Compound & Symmetry & Functional & Remark & LO phonon at Γ [cm⁻¹] & measured \\
\hline
Ca12Al14O33 & I-4 & r²SCAN+D3 & the highest of several in any direction & 943 & - \\
potassium chromate (K$_2$CrO$_4$) & No. 62 & r²SCAN+D4 & the highest of several in any direction & 993 & - \\
anatase titanium dioxide & - & PBE0 & the highest of several in any direction & 888 & - \\
lithium trivanadate (LiV$_3$O$_8$) & No. 11 & r2SCAN meta-GGA & the highest of several in any direction & 1065 & - \\
alpha-potassium hydrogen difluoride & - & DFT (PBE) & the highest of several in any direction & 1722 & - \\
orthorhombic neodymium gallate & - & DFT-LDA & the highest of several in any direction & 651 & - \\
rock-salt AgF & Fm-3m & MS2 & the same as its TO mode, since it is a metal in this method & 187 & zone-centre LO phonon = 9.6 THz (NaCl structure) \\
zircon-type terbium phosphate & - & r²SCANh & the highest of several in any direction & 1201 & - \\
orthoferrite YFeO$_3$ & - & PBE+D3 & the highest of several in any direction & 554 & - \\
t-sodium thiophosphate & - & B3LYP & the highest of several in any direction & 553 & - \\
mercury chromium sulfide (HgCr$_2$S$_4$) & No. 227 & HSE06+D3 & D3 may have made this false; the highest of several & 402 & - \\
orthorhombic antimony triselenide & No. 62 & DFT (PBE) & the highest of several in any direction & 221 & - \\
barium hexaferrite (BaFe$_{12}$O$_{19}$) & No. 194 & r²SCAN+D3 & D3 may have made this false; the highest of several in any direction; with HSE06's ε∞ & 729 & - \\
rocksalt europium selenide & No. 225 & DFT-LDA & the same as its TO mode, since it is a metal in this method & 160 & zone-centre LO phonon = 182 cm⁻¹ (cubic, 300 K, IR measurement) \\
alpha-beryllium oxide & - & DFT (PBEsol) & the highest of several in any direction & 1083 & zone-centre LO phonon = 1095 cm⁻¹ (wurtzite, single crystal, E1) \\
xenotime holmium phosphate & - & r²SCAN+D3 & the highest of several in any direction & 1195 & - \\